Formula; Symmetry; System; Functional; Remark; Result
Cd3Zn4Se7; R3; neutral Zn vacancy (site 2 of 2), 42 atoms per supercell, pure elements as reference; HSE06; doubtful: it includes the strain energy of another functional's geometry; formation energy 4.5 eV
UPO4Cl; Cmcm; -; PBEsol; doubtful; "near-Fermi-level density of states (DOS, window half-width ≈ 0.4 eV) 0.803 states/eV per atom; electron spin polarization in an energy window around EF 99.68 %"